| Crystal | Space group | Theory | Result |
|---|---|---|---|
| TaNiPt2 | I4/mmm, tetragonal | r2SCAN | states at Fermi level with spin-orbit coupling 0.40 per eV per atom; cohesive energy with spin-orbit coupling 6.28 eV/atom |
| Zr5Bi3 | P63/mcm, hexagonal | r2SCAN | states at Fermi level with spin-orbit coupling 0.58 per eV per atom |
| InRh4Te8 | F-43m, cubic | r2SCAN+rVV10 | states at Fermi level with spin-orbit coupling 0.34 per eV per atom |
| CaPt2In7 | I4/mmm | r2SCAN | states at Fermi level with spin-orbit coupling 0.46 per eV per atom |